Calculated properties

* NiSi2 (space group Fm-3m), randomly placed Cu atoms on Si sites, 5.8 per 100 lattice sites, or 9% of the Si sites: DFT (PBEsol) electronic density of states at the Fermi energy, N(E_F) 0.21 states/(eV atom)
* titanium disilicide (space group No. 70), randomly distributed Ru_Ti substitutional defects, 2.9 per 100 lattice sites, or 9% of the Ti sites: r2SCAN on PBEsol geometries electronic density of states at the Fermi energy, N(E_F) 0.30 states/(eV atom)
* platinum dialuminide (space group No. 225), unsupported Ø 0.58 nm nanowire with [100] axial orientation, made, 9 atoms per repeat, as Al6Pt3: PBEsol on rescaled r2SCAN geometries broadened density of states at the Fermi level (E_F in the band gap) 0.0033 states/(eV atom)
* tantalum disilicide (space group No. 180), unsupported (10-10) film with a thickness of 0.37 nm, made, 5 atomic layers, both faces Si-terminated and cut 0.66 Å above the next Si layer: RPBE on rescaled r2SCAN geometries electronic density of states at the Fermi energy, N(E_F) 0.444 states/(eV atom)